Calculations on tetragonal Sr₂HgBi (space group P4/mmm) with r2SCAN+rVV10 yield a mean energy for a set of vacant lattice sites of 1.05 eV. Calculations on monoclinic Mg₉HgAl₄Se₁₆ (space group C2) with r2SCAN yield a net magnetization of 0.00 μ_B/atom. Calculations on (NH4)2ThW6(S2)6(S6)S2Br8Cl6 (space group P-1) with HSE06+D3 yield a cell volume per atom of 21.2 Å^3/atom. Calculations on triclinic BiMg₃Al₅Te₉ (space group P1) (gap: HSE06, wavelength: 589, thickness: 500) with r2SCAN with spin-orbit coupling, by independent particles and with the shift to HSE06's gap (remark: rough) yield an α_SOC(589 nm) of 0.95 per μm.